First-principles data

According to HSE06 with spin–orbit coupling, In$_{0.9375}$Ga$_{0.0625}$As/In$_{0.125}$Al$_{0.875}$As$_{0.6875}$P$_{0.3125}$ (substrate: In$_{0.9375}$Ga$_{0.0625}$P(001)) has an electron barrier from In$_{0.9375}$Ga$_{0.0625}$As into In$_{0.125}$Al$_{0.875}$As$_{0.6875}$P$_{0.3125}$ of 0.753 eV, a hole barrier from In$_{0.9375}$Ga$_{0.0625}$As into In$_{0.125}$Al$_{0.875}$As$_{0.6875}$P$_{0.3125}$ of 0.547 eV, a calculated band gap E$_g$ of In$_{0.9375}$Ga$_{0.0625}$As of 0.348 eV and a calculated band gap E$_g$ of In$_{0.125}$Al$_{0.875}$As$_{0.6875}$P$_{0.3125}$ of 1.65 eV. At the r2SCAN+rVV10 level, cubic BaZrO$_3$(110) on a rhombohedral Ga$_7$Te$_{10}$(01$\bar{1}$2) substrate shows a work of interfacial separation of 0.715 J/m2, a shortest interfacial contact distance of 1.87 Å and an interface dipole (ID) of -1.49 eV.